First-principles data

Q: What does derived from r2SCAN, and from the RPA on the lowest face (on RPBE's orbitals, with r2SCAN's relaxation) give for BaBe3O4 [P-62c, No. 190]?
A: The Griffith toughness by the RPA is 0.58 MPa √m.

Task: estimate the derived from r2SCAN, and from the RPA on the lowest face (on RPBE's orbitals, with r2SCAN's relaxation) result for Al2CS [P-4m2, No. 115].
Answer: Griffith toughness by the RPA 0.73 MPa √m

Task: estimate the derived from r2SCAN, and from the RPA on the lowest face (on RPBE's orbitals, with r2SCAN's relaxation) result for ZnGeN2 [P-4m2, No. 115].
Answer: Griffith toughness by the RPA 1.03 MPa √m

Task: estimate the derived from r2SCAN, and from the RPA on the lowest face (on RPBE's orbitals, with r2SCAN's relaxation) result for Mg2AlSbO6 [R3].
Answer: Griffith toughness by the RPA 0.75 MPa √m